Calculations on a Co_i center in baddeleyite-type hafnia (net spin 2 μB at charge +1 and 1 μB at charge 0, in a metastable form at charge +1) with r2SCAN meta-GGA yield an offset ΔQ of the potential energy curve minima for charge states +1 and 0 of 4.28 amu^½ Å and a max. atomic displacement, +1/0 of 0.29 Å.